Calculated properties

r2SCAN run on Na3VO4 (I-42m) finished: modulus of rigidity = 20.8 GPa, modulus of elasticity = 55.4 GPa
r2SCAN run on monoclinic Pd5Sn7 (C2, #5) finished: modulus of rigidity = 35 GPa, modulus of elasticity = 92 GPa
r2SCAN run on hexagonal HfTiB4 (P6/mmm, #191) finished: modulus of rigidity = 259 GPa, modulus of elasticity = 582 GPa
r2SCAN+rVV10 run on rhombohedral Sc2BiS (R-3m, #166) finished: modulus of rigidity = 50 GPa, modulus of elasticity = 124 GPa
r2SCAN+rVV10 run on Sb10Se3 (R-3m) finished: modulus of rigidity = 24 GPa, modulus of elasticity = 60 GPa
r2SCAN+rVV10 run on orthorhombic cesium zirconate (Cmcm, #63) finished: modulus of rigidity = 22 GPa, modulus of elasticity = 57 GPa
r2SCAN run on hexagonal Ni2Sn (P63/mmc, #194) finished: modulus of rigidity = 44 GPa, modulus of elasticity = 121 GPa
r2SCAN+rVV10 run on K3SbSe4 (I-43m) finished: modulus of rigidity = 4 GPa, modulus of elasticity = 11 GPa
r2SCAN run on monoclinic In2SeS2 (Cc, #9) finished: modulus of rigidity = 14 GPa, modulus of elasticity = 35 GPa
PBEsol run on monoclinic Cu8Ga7SbO16 (C2/m, #12) finished: modulus of rigidity = 54 GPa, modulus of elasticity = 144 GPa
r2SCAN+rVV10 run on monoclinic FeIn31Te16S32 (Cm, #8) finished: modulus of rigidity = 13 GPa, modulus of elasticity = 32 GPa
r2SCAN run on tetragonal GdCoSi (P4/nmm, #129) finished: modulus of rigidity = 64 GPa, modulus of elasticity = 156 GPa
r2SCAN run on rhombohedral Al6C3N2 (R-3m, #166) finished: modulus of rigidity = 125 GPa, modulus of elasticity = 308 GPa
r2SCAN run on L12 Pt3Ga finished: modulus of rigidity = 87 GPa, modulus of elasticity = 234 GPa
r2SCAN+rVV10 run on orthorhombic MgHg4Te5 (Cmc21, #36) finished: modulus of rigidity = 13 GPa, modulus of elasticity = 34 GPa
r2SCAN run on trirutile-type LiV2F6 finished: modulus of rigidity = 39 GPa, modulus of elasticity = 103 GPa